First-principles data

formula & space group & system & theory & result \\
\hline
CaCrBr$_{6}$ & R$\bar{3}$, rhombohedral & - & HSE12s & average volume per atom 29.1 A^3/atom \\
Zr$_{6}$FeCd$_{5}$ & Immm, orthorhombic & same cell size and shape as Zr$_{6}$FeZn$_{5}$ & DFT-HSE06 & calculated VBM–CBM gap 0.00 eV \\